DFT results

compound & symmetry & system & theory & remark & minimum Ni–Ni distance at maximum stress among atoms that are neighbors in the unstrained crystal [Å] & length of the longest original Ni–Ni bond at the stress maximum [Å] & minimum Al–Al distance at maximum stress among atoms that are neighbors in the unstrained crystal [Å] & length of the longest original Al–Al bond at the stress maximum [Å] & min. Ni-Al distance at max. stress (neighbors defined at zero strain) [Å] & maximum Ni–Al bond length at peak stress (bonds as defined in the unstrained crystal) [Å] \\
\hline
NiAl & Pm-3m & in shear on (001) along [100], other stresses relaxed & DFT (r2SCAN) & past the first instability in r2SCAN & 2.71 & 3.28 & 2.71 & 3.28 & 2.37 & 2.71 \\